We ran r2SCAN on LaCoNi4 (space group Cmmm) and found that its calculated energy gap is 0.0 eV.
We ran r2SCAN on tetragonal Au2Sr3O4 (space group P4/nmm) and found that its crystallographic density Dx is 6.76 g/cc, its energy relative to competing phases is 294 meV per atom and its cohesive energy (E_coh) is 4.43 eV/atom.
When the cubic CrMg2O4(100) surface (space group Fd-3m) is calculated with r2SCAN, the vacuum work function is 5.6 eV.
When orthorhombic Mn4MgGe3 (space group Pnma) is calculated with r2SCAN, the maximum local magnetic moment is 3.64 μ_B, the volume magnetization μ0M is 0.66 T, the magnitude of the spin polarisation of the Fermi-level density of states is 16 % and the magnetic energy difference ΔE = E_other − EFM (lowest-energy other order) is -32 meV per magnetic atom.
When cubic BeAu (space group P213) is calculated with r2SCAN, the energy of the top of the occupied d states is -3.56 eV.
When beta-PbO (space group Pbcm) is calculated with r2SCAN+rVV10, the calculated energy gap is 2.4 eV. Experiment gives PbO (Pbcm) a band gap of 2.8 eV (massicot (β), approximate value).
When trigonal AlMn4Ti4 (space group P3m1) is calculated with r2SCAN, the average volume per atom is 14 Å³/atom.
We ran r2SCAN+rVV10 on tetragonal Cr4LiSe5 (space group I4/m) and found that its formation energy per atom is -0.9 eV/atom.